Computed values

* hafnium indium carbide (Hf2InC) (space group #160): MACE-MPA-0 (machine-learned potential) energy relative to the P63/mmc phase 15.78 meV/atom
* RhAl3 intermetallic (space group #223): HSE06 (remark: doubtful: it includes the strain energy of another functional's geometry) energy relative to the P63/mmc phase 65.95 meV/atom
* Hf2N2S (space group #71): PET-MAD-S 1.6 (machine-learned potential) energy relative to the P63/mmc phase 44.99 meV/atom
* Ti2CAs (space group #160): HSE03 (remark: doubtful: it includes the strain energy of another functional's geometry) energy relative to the P63/mmc phase 59.37 meV/atom
* AuSn intermetallic (space group #11): AM05 (remark: doubtful: it includes the strain energy of another functional's geometry) energy relative to the P63/mmc phase 27.95 meV/atom
* rock-salt BaO (space group Fm-3m): rigid-ion Morse (force field) energy relative to the P63/mmc phase -68.76 meV/atom
* boron nitride (BN) (space group #187): r2SCAN+rVV10 energy relative to the P63/mmc phase -0.52 meV/atom
* magnesium hafnium carbide MgHf2C (space group #166): HSE06 (remark: doubtful: it includes the strain energy of another functional's geometry) energy relative to the P63/mmc phase -15.85 meV/atom
* VIr3 (space group Pm-3m): TPSS (remark: doubtful: it includes the strain energy of another functional's geometry) energy relative to the P63/mmc phase 19.37 meV/atom
* titanium aluminum carbide Ti2AlC (space group #166): HSE06 (remark: doubtful: it includes the strain energy of another functional's geometry) energy relative to the P63/mmc phase 54.53 meV/atom
* Hf2CS (space group R3m): OFR2 (remark: doubtful: it includes the strain energy of another functional's geometry) energy relative to the P63/mmc phase 18.10 meV/atom
* titanium aluminum nitride Ti2AlN (space group #166): BEEF-vdW (remark: doubtful: it includes the strain energy of another functional's geometry) energy relative to the P63/mmc phase 61.70 meV/atom
* ordered ScTe0.5Se0.5 (space group #166): PBEsol+SOC (remark: doubtful: it includes the strain energy of another functional's geometry) energy relative to the P63/mmc phase 65.54 meV/atom
* copper gallium oxide (CuGaO2) (space group #122): LDA (remark: doubtful: it includes the strain energy of another functional's geometry) energy relative to the P63/mmc phase 178.5 meV/atom
* MgCN2 (space group R-3m): HSE06 (remark: doubtful: it includes the strain energy of another functional's geometry) energy relative to the P63/mmc phase -0.84 meV/atom
* gallium selenide (GaSe) (space group #194), atoms initially in the NiAs-type arrangement: HSE06+D3(BJ) (remark: doubtful: it includes the strain energy of another functional's geometry) energy relative to the P63/mmc phase 252.7 meV/atom
* titanium indium nitride Ti2InN (space group #160): optB88-vdW (remark: doubtful: it includes the strain energy of another functional's geometry) energy relative to the P63/mmc phase 26.32 meV/atom
* trititanium aluminide (Ti3Al) (space group #139): MEAM (force field) energy relative to the P63/mmc phase 72.39 meV/atom
* zirconium monoarsenide (ZrAs) (space group #160): RPA@r2SCAN (remark: doubtful: it includes the strain energy of another functional's geometry) energy relative to the P63/mmc phase 39.66 meV/atom
* titanium gallium nitride Ti2GaN (space group #166): WC (remark: doubtful: it includes the strain energy of another functional's geometry) energy relative to the P63/mmc phase 48.42 meV/atom
* scandium monoselenide (ScSe) (space group #187): SevenNet-0 (machine-learned potential) energy relative to the P63/mmc phase 59.96 meV/atom
* WRu3 intermetallic (space group #25): HSE06 (remark: doubtful: it includes the strain energy of another functional's geometry) energy relative to the P63/mmc phase 60.33 meV/atom
* AgAlO2 (space group I-42d): r2SCAN energy relative to the P63/mmc phase 83.90 meV/atom